First-principles data

Q: What does SevenNet-l3i5 (machine-learned potential) give for Au$_3$PtZrLu [Cm, no. 8] (remark: doubtful: the cell and its end members may not have kept one structure)?
A: The ΔH$_{mix}$ relative to LuZrAu$_4$ (C2/m) and LuZrPt$_4$ (C2/m) is -35.62 meV per atom.